Simulation summary

Pb2O3 in P21/c, holes
functional: r²SCAN + spin-orbit coupling
remark: The undoped crystal's own electrons and holes change the coefficient by 10 μV/K or more up to 10¹⁸ per cm³ at 900 K, and the second set's often at heavier doping and lower temperature too. Those values hang on the gap, and on giving electrons and holes the same relaxation time. r2SCAN usually makes a gap too narrow. HSE06 gives these bands a gap of 1.97 eV
Seebeck coefficient at 900 K (doping 1e+18 per cm³): 733 μV/K
Seebeck coefficient at 900 K (doping 1e+19 per cm³): 585 μV/K
Seebeck coefficient at 900 K (doping 1e+20 per cm³): 388 μV/K
Seebeck coefficient at 900 K (doping 1e+21 per cm³): 193 μV/K